DFT results

Mn5Si in Cmmm (at 4 GPa) was studied in PBEsol, where its lattice parameter a equals 3.860 Å, its cell length b equals 8.391 Å, its c-axis lattice parameter equals 3.865 Å, its volumetric mass density equals 8.033 g/cc, its ⟨dNN⟩ equals 2.378 Å and its smallest first-neighbour distance of manganese equals 2.371 Å.
ordered In0.25Al0.75As0.25Sb0.75 in Cm, #8 (at p = 2 GPa) was studied in HSE06, where its lattice parameter a equals 14.21 Å, its cell length b equals 4.291 Å, its c-axis lattice parameter equals 7.444 Å, its volumetric mass density equals 4.725 g/cc, its ⟨dNN⟩ equals 2.570 Å and its smallest first-neighbour distance of arsenic equals 2.456 Å.
Within PBEsol, magnesium hexafluorotitanate in C2/m, #12 (remark: doubtful) is found to have a lattice parameter a of 9.429 Å and a c-axis lattice parameter of 5.444 Å.
wurtzite AlN in P63mc was studied in r2SCAN, where its lattice parameter a equals 3.105 Å, its c-axis lattice parameter equals 4.975 Å, its volumetric mass density equals 3.277 g/cc, its ⟨dNN⟩ equals 1.887 Å and its shortest distance between aluminum and a neighbouring atom equals 1.887 Å. Experimentally, it has a = 3.112, c = 4.98 Å and a density of 3.26 g/cm³ (point group 6mm).
GaInSe3 in Cc, #9 was studied in r2SCAN, where its lattice parameter a equals 6.984 Å, its cell length b equals 12.07 Å, its c-axis lattice parameter equals 7.004 Å, its volumetric mass density equals 5.082 g/cc, its ⟨dNN⟩ equals 2.426 Å and its interaxial angle β in the conventional cell equals 111.1 °.
Within r2SCAN, InCrO2 in R-3m is found to have a lattice parameter a of 3.000 Å, a c-axis lattice parameter of 19.50 Å, a volumetric mass density of 6.519 g/cc, a ⟨dNN⟩ of 2.062 Å, a smallest first-neighbour distance of indium of 2.251 Å and a longest In–X distance (X = first-shell neighbor) of 2.251 Å.
Within r2SCAN, CrMoTa4Ti4 in P-1, #2 ((001) in-plane biaxial strain of -2.4%) is found to have a lattice parameter a of 5.237 Å, a cell length b of 5.240 Å, a c-axis lattice parameter of 6.423 Å, a volumetric mass density of 10.87 g/cc, a ⟨dNN⟩ of 2.620 Å and a smallest first-neighbour distance of titanium of 2.603 Å.
Within r2SCAN, C4SiTaV2 in P3m1, #156 is found to have a lattice parameter a of 3.188 Å, a c-axis lattice parameter of 10.68 Å, a volumetric mass density of 6.339 g/cc, a ⟨dNN⟩ of 1.947 Å, a smallest first-neighbour distance of carbon of 1.915 Å and a longest C–X distance (X = first-shell neighbor) of 2.061 Å.